First-principles data

| Formula | Case | Theory | Remark | Mean length of the stretching bonds [Å] | Cartesian force constant between the bond's two atoms (along the bond) [eV/Å²] |
|---|---|---|---|---|---|
| α-cristobalite SiO2(101) surface with 4.9 single silanol groups per nm² | band of the O-H stretch of OH bonded to Si (one mode per cell) at the reacting site after the step Ge-O-H* + HfCl4 → Ge-O-HfCl3* + HCl (earlier: GeCl4 binds at O-H and loses Cl as HCl, then H2O replaces the grafted group's Cl with OH, releasing HCl (three times)), 1.6 nm² supercell | r2SCAN+rVV10 | the product may have lower forms | 0.961 | 50.1 |